First-principles data

Hf$_2$TiSe$_2$Te$_4$ (space group C2/m), nanosheet, 2 layers by vdW-DF3-opt2 → cleavage energy E$_{cl}$ 0.35 J m-2
BaLa2Se3 (space group P-3m1) by SG4 → DOS near E$_F$ (about ±0.4 eV) 0.445 states/eV per atom
Nb$_3$Co (space group Pm$\bar{3}$n) by DFT (LDA) → V/N 15.5 A^3/atom
ZrP$_2$O$_7$ (zirconium diphosphate) (space group Pnnm), (001) surface, 8.2 Å film by DFT-PBEsol → conduction band minimum below the vacuum level 5.36 eV
Fe$_{13}$Co$_2$Ir (space group P4/mmm) by DFT-PBEsol → elastic stiffness constant C$_{13}$ 168.0 GPa, elastic stiffness constant C$_{33}$ 304.7 GPa, elastic stiffness constant C$_{44}$ 139.4 GPa, highest Γ-point phonon frequency of the simulation cell 331.1 cm⁻¹, largest local spin magnetic moment μ$_{spin}$ 2.518 Bohr magnetons, formation energy referenced to the P4/mmm phases of Fe$_{13}$Ir$_3$ and Fe$_{13}$Co$_3$ -1.384 meV atom⁻¹
YSc2AlN4 (space group R-3m), neutral Sc-on-Y antisite, 32-atom cell, from the pure elements by DFT (LDA) (remark: doubtful: it includes the strain energy of another functional's geometry) → formation energy -0.49 eV
NiAs-type aluminium phosphide (11$\bar{2}$0) (space group P6$_3$/mmc), 10.7 Å film by WC (remark: doubtful: it includes the strain energy of another functional's geometry) → γ$_{surf}$ 1.03 J m-2
V$_5$RuGe$_2$ (space group P$\bar{4}$m2), Pd substituting for Ru (Pd$_\text{Ru}$), 1 in 4 by HISS → DOS near E$_F$ (about ±0.4 eV) 0.418 states/eV per atom
ZnSiSbAs (space group I2$_1$2$_1$2$_1$) by PBEsol+U → theoretical band-gap energy 0.36 eV
Pd$_5$AuAl$_6$ (space group P2/m), neutral Al vacancy (VAl) (next to 6 Al, 2 Au and 6 Pd), 24-atom cell, from the pure elements by DFT-PBEsol → formation energy 1.46 eV
Ag3CuAl2, (110) film, about 9 Å thick (on the ordered crystal's own axes), with Au for the outermost Ag by hybrid DFT (HSE06) (remark: doubtful) → DOS near E$_F$ (about ±0.2 eV) 0.230 states/eV per atom
Cs$_3$RhF$_6$ (space group R$\bar{3}$), neutral F vacancy (VF), 30-atom cell by PBEsol+DMFT → maximum long-time d-shell magnetic moment in the paramagnetic phase 0.925 Bohr magnetons, maximum instantaneous local moment of a d shell 1.098 Bohr magnetons
Cu$_3$Sn (space group P6$_3$/mmc), Mg substituting for Sn (MgSn), 1 in 6 by r2SCAN+SOC → DOS near E$_F$ (about ±0.4 eV) 0.280 states/eV per atom
Rb$_2$CdSn (space group Cmcm) by SG4 → formation enthalpy -0.16 eV per atom
KRhSe$_2$ (11$\bar{2}$0) (space group R3m), 3.8 Å film by DFT-PBEsol → theoretical band-gap energy 0.00 eV
RbNbCl$_6$ (11$\bar{2}$0) (space group R$\bar{3}$m), 9.6 Å film by DFT (r2SCAN) → ionization energy 7.69 eV
ScNiAl4 (space group P21/m), (110) surface, 7.6 Å film by AM05 (remark: doubtful: it includes the strain energy of another functional's geometry) → γ$_{surf}$ 1.87 J m-2
TiCoNi$_6$ (space group P4/mmm) by GAM → DOS near E$_F$ (about ±0.4 eV) 1.074 states/eV per atom, spin polarization P close to the Fermi level -71.58 %, largest local spin magnetic moment μ$_{spin}$ 2.100 Bohr magnetons
MnFeCoNi (100) (space group I$\bar{4}$m2), 5.2 Å film by HSEsol → net spin moment 2.51 μB/atom
TiNbC (space group R3m) by WC (remark: doubtful: it includes the strain energy of another functional's geometry) → formation enthalpy -0.60 eV per atom
Cs$_2$LaLuS$_4$ (space group P$\bar{3}$m1), Hf substituting for La (HfLa), 1 in 4 by DFT-PBEsol → energy of substitution 1.54 eV
YB6 (space group Pm-3m) by DFT (r2SCAN) → V/N 9.8 A^3/atom
Rb$_4$GaI$_5$ (space group I4) by DFT (r2SCAN) → V/N 48.3 A^3/atom
Pd$_2$AuBi$_4$ (10$\bar{1}$1) (space group R$\bar{3}$m), 7.8 Å film by hybrid DFT (HSE06) → theoretical band-gap energy 0.00 eV